1. CsZn₂As₂ (cesium zinc arsenide) (space group I4/mmm): r2SCAN+rVV10 atomic volume 25 Å^3/atom
2. AcCuSi (actinium copper silicide) (space group P6₃/mmc): GGA-PBEsol E_form -0.5 eV per atom
3. KBCl₄ (space group Cmcm): r2SCAN+rVV10 E_form -1.6 eV per atom
4. Li₂SnS₃ (lithium tin sulfide) (space group Imm2): an optimally tuned hybrid with spin-orbit coupling computed band-gap energy 3.5 eV [experimental value: Li2SnS3 (monoclinic, C2/c): band gap = 2.38 eV]